Calculated properties

| Crystal | Space group | Functional | Hole eff. mass (directional harmonic avg.) [m_e] |
|---|---|---|---|
| In2GaP3 | Cmc21 | PBEsol | 0.187 |
| monoclinic As₂BrClGa₄ | Pm | LDA | 0.879 |